Calculated properties

Fe4Ni3Pt [C2/m, no. 12], (001)-plane biaxial strain: -1%
functional: PET-OMat-S (machine-learned potential)
energy relative to the unstrained cell: 2.990 meV/atom
mean in-plane stress, positive in tension: -4.106 GPa

NY [P4/nmm, no. 129]
functional: WC
energy relative to the rocksalt structure: 505.7 meV/atom